Calculated properties

When Si(La)-N(O) in hexagonal La2O3 (charge -1, spin 1/2, on the O site with 4 La at a mean 2.39 Å, about C1 symmetry, nucleus: La with 7 O at 2.32 to 2.79 Å, 3.86 Å from the atom with the most spin) is calculated with HSE06 (remark: this charge is never the stable one; the cell is far too small for this state; the isotropic part lacks core polarization), the ¹³⁹La isotropic hyperfine coupling constant is 22.3 MHz and the ¹³⁹La dipolar hyperfine term A_dip (A∥ = A_iso + 2A_dip) is -0.35 MHz.

We ran PBEsol on HSE06 geometries on a La(Hf) center in o-HfO2 (space group Pca21, no. 29) (charge 0, spin 1/2, about C1 symmetry, nucleus: La with 8 O at 2.29 to 2.97 Å, part of the defect, 2.32 Å from the atom with the most spin) (remark: a lower, rearranged state exists; the electron may be partly the host's own; the isotropic part lacks core polarization) and found that its ¹³⁹La isotropic hyperfine coupling constant is 73.0 MHz and its ¹³⁹La dipolar hyperfine term A_dip (A∥ = A_iso + 2A_dip) is 55.2 MHz.

We ran HSE06 on O(i)-La(Al) in sapphire (Al2O3) (charge +2, spin 1, about C1 symmetry, nucleus: La with 11 O at 2.11 to 3.06 Å, part of the defect, 4.18 Å from the atom with the most spin) (remark: the isotropic part lacks core polarization) and found that its ¹³⁹La isotropic hyperfine coupling constant is 10.6 MHz and its ¹³⁹La dipolar hyperfine term A_dip (A∥ = A_iso + 2A_dip) is 17.3 MHz.